{"formula": "alpha-cristobalite SiO₂ (101) surface carrying 4.9 × 10¹⁴ single silanols/cm²", "case": "band of the Si-O stretch of OH bonded to Hf and Si (one mode per cell) at the reacting site before the step O-HfI3* + H2S → O-HfI2(SH)* + HI (earlier: HfI4 binds at O-H and loses I as HI), cell area 1.6 nm²", "xc": "rev-vdW-DF2", "average length of the stretching bonds [Å]": 1.692}
{"formula": "β-Si₃N₄(0001) covered with NH₂ (6.0 nm⁻²) and NH (6.0 nm⁻²)", "case": "band of the Si-N stretch of NH2 bonded to Si (the higher in wavenumber of 2 such; 2 modes per cell) at the reacting site after the step N-H* + Hf(NEtMe)4 → N-Hf(NEtMe)3* + HNEtMe, cell area 1.5 nm²", "xc": "GGA-PBEsol", "remark": "the product may have lower forms", "average length of the stretching bonds [Å]": 1.723}
{"formula": "bare Mo(110) surface", "case": "band of the C-C stretch of CH bonded to two C and Co (the lower in wavenumber of 2 such; one mode per cell) at the reacting site after the step CoCp(CO)2 → Co(C5H5)(CO)* + CO*, cell area 1.1 nm²", "xc": "rev-vdW-DF2", "remark": "the product may have lower forms", "average length of the stretching bonds [Å]": 1.433}
{"formula": "a-InGaZnO₄ with 6.9 surface OH sites per nm²", "case": "band of the Ga-O stretch of O bonded to Ga and Mo (mixed with the symmetric Mo-O stretch of O bonded to Ga and Mo; the lower in wavenumber of 2 such; one mode per cell) at the reacting site after the step O-H* + O-MoO2Cl* → (O)2MoO2* + HCl (earlier: MoO2Cl2 binds at O-H and loses Cl as HCl), cell area 1.2 nm²", "xc": "r2SCAN+rVV10", "remark": "one small patch, and a learned potential made the glass; the product may have lower forms", "average length of the stretching bonds [Å]": 1.869, "Cartesian interatomic force constant along the bond [eV/Å²]": 10.0, "contrib. of named motion to band [%]": 74}
{"formula": "hydroxylated (001) surface of monoclinic HfO₂ with 7.6 bridging OH groups per nm²", "case": "band of the antisymmetric Hf-O stretch of O bonded to three Hf (mixed with the skeletal bend at Hf bonded to three Cl and three O; the lower in wavenumber of 2 such; one mode per cell) at the reacting site before the step O-H* + O-HfCl3* → (O)2HfCl2* + HCl (earlier: HfCl4 binds at O-H and loses Cl as HCl; one surface proton had also moved), cell area 1.1 nm²", "xc": "r2SCAN+rVV10", "average length of the stretching bonds [Å]": 2.090, "Cartesian interatomic force constant along the bond [eV/Å²]": 5.2}
{"formula": "bare Ru(0001) surface", "case": "band of the symmetric N-C stretch of CH3 bonded to N (one mode per cell) at the reacting site after the step SiMe3* → SiMe2* + Me* (earlier: SiMe3(NMe2) dissociates at its bond to NMe2), cell area 1.0 nm²", "xc": "GGA-PBEsol", "remark": "the product may have lower forms", "average length of the stretching bonds [Å]": 1.456}
{"formula": "bare GaN(101̄0) surface with no adsorbates", "case": "band of the antisymmetric Ga-N stretch of N bonded to three Ga and Mo (the 3rd highest in wavenumber of 3 such; one mode per cell) at the reacting site after the step MoO2Cl2 → MoO2Cl* + Cl*, cell area 1.0 nm²", "xc": "r2SCAN+rVV10", "remark": "the product may have lower forms", "average length of the stretching bonds [Å]": 2.024, "Cartesian interatomic force constant along the bond [eV/Å²]": 4.5}
{"formula": "H-saturated Si₀.₅Ge₀.₅(100)-(2×1) with one H per dimerized surface atom", "case": "band of the symmetric C-H stretch of CH3 bonded to C (3 modes per cell) at the reacting site after the step Si-H* + Hf(NEtMe)4 → Si-Hf(NEtMe)3* + HNEtMe, cell area 1.2 nm²", "xc": "rev-vdW-DF2", "remark": "one random arrangement of the alloy; the product may have lower forms", "average length of the stretching bonds [Å]": 1.102}
{"formula": "Si(100)-(2×1)-H phase with all dimers doubly occupied as H–Si–Si–H", "case": "band of the symmetric Si-O stretch of O bonded to C and Si (the higher in wavenumber of 2 such; one mode per cell) at the reacting site after the step Si-H* + SiPh(OMe)3 → Si-SiPh(OMe)2* + MeOH, cell area 1.2 nm²", "xc": "r2SCAN+rVV10", "remark": "the product may have lower forms", "average length of the stretching bonds [Å]": 1.642, "Cartesian interatomic force constant along the bond [eV/Å²]": 24.1, "contrib. of named motion to band [%]": 40}